crystal & symmetry & method & remark & result \\
\hline
SnGeS₂Se₂ & No. 8 & PET-MAD-S 1.6+D3(BJ) (machine-learned potential) & - & VRH shear modulus G 19.11 GPa; VRH Young's modulus 49.29 GPa; Poisson's ratio (Voigt–Reuss–Hill average) 0.289 \\
SrBiFeTiO6 & R3 & DFT-PBEsol & not the ground state & VRH shear modulus G 54.21 GPa; VRH Young's modulus 141.8 GPa; elastic stiffness constant C11 245.2 GPa; elastic stiffness constant C12 116.4 GPa; elastic stiffness constant C13 59.52 GPa; elastic stiffness constant C33 177.4 GPa \\
Zr₃TiSb₄ & No. 164 & MACE-MPA-0 (machine-learned potential) & - & VRH shear modulus G 50.25 GPa; VRH Young's modulus 127.9 GPa; frequency of the highest optical mode at Γ in the computed cell 215.0 cm^-1; energy relative to the P3m1 ordering 4.083 meV/atom; Poisson's ratio (Voigt–Reuss–Hill average) 0.272; longitudinal acoustic velocity (polycrystalline average) 4.779 km s⁻¹ \\
Mg₄Sn₄TeSSe₆ & No. 8 & MACE-MPA-0 (machine-learned potential) & - & VRH shear modulus G 13.09 GPa; VRH Young's modulus 34.89 GPa; Poisson's ratio (Voigt–Reuss–Hill average) 0.333; longitudinal acoustic velocity (polycrystalline average) 3.472 km s⁻¹; polycrystalline shear wave velocity 1.739 km s⁻¹; θD^el 189.2 K \\